Computed values

According to r²SCAN, a Ga atom (bonded to 5 O; 3.54 Å from the defect) at an O vacancy holding one H (charge -1; as H on metal; the missing O was bonded to 2 Ga and 1 Zn; nearest metals Ga at 1.3 Å, Ga at 2.0 Å, Zn at 2.1 Å, Ga at 3.1 Å and Ga at 3.3 Å) in Ga-Zn-O in the amorphous phase (Ga:Zn at. ratio 2:1) (remark: not checked against measurements; a learned potential made the glass; metals trap two of the electrons, and in HSE06 such forms are almost never as stable as charge +1; without the cell's charged background, about 0.2 eV higher per unit of positive charge; with the core hole its sign may differ) has a Ga 1s binding energy shift without final-state effects, relative to the Ga average in the defect-free film of 0.00 eV and a ΔE$_{B}$(Ga 1s, initial state) with respect to the same site in the defect-free cell of -0.08 eV. At the r2SCAN-D4//ωB97X-D3(BJ) level, the gas-phase dissociative ionization e⁻ + Ir(Me-amd)(CO)2 → Ir(Me-amd)(CO) + CO⁺ + 2 e⁻ (Me-amd: N,N'-dimethylacetamidinato) (remark: not checked against measurements) shows a 0 K thermochemical limit for the reaction of 16.95 eV.